With r2SCAN+rVV10, we obtain for the reaction O-Hf(C5H5)(NMe2)2* → O-HfH(C5H5)(NMe2)* + MeN=CH2 (β-hydride elimination; following O-H* + HfCp(NMe2)3 → O-Hf(C5H5)(NMe2)2* + HNMe2; the grafted Hf is bonded to one O of the surface) on alpha-cristobalite SiO₂ (101) surface, single silanol coverage 4.9 /nm² (1.63 nm² cell) a Hf-H distance at the transition state (a bond that the reaction forms) of 1.87 Å, a C-H distance at the transition state (a bond that the reaction breaks) of 1.91 Å, a Hf-N distance at the transition state (a bond that the reaction breaks) of 2.92 Å and a lower bound on the transition state's imaginary frequency of 75 cm-1.